First-principles data

At the RPA, on RPBE's structures level, a (110)-oriented surface of c-BP (sites: 1) shows a RPA adsorption energy of H of -0.16 eV.
According to r2SCAN+rVV10, Sr2BiI (R-3m) has a formation energy per atom of -1.47 eV/atom.